| compound | space group | functional | superconducting Tc at mu* = 0.10 in the absence of 4f moments [K] | superconducting Tc at mu* = 0.16 in the absence of 4f moments [K] |
|---|---|---|---|---|
| HoRhGe2 | No. 71 | r²SCAN | 0.18 | 0.00 |
| ErNiP | No. 194 | r²SCAN | 0.19 | 0.00 |
| TbNiGe3 | No. 65 | r²SCAN | 0.93 | 0.19 |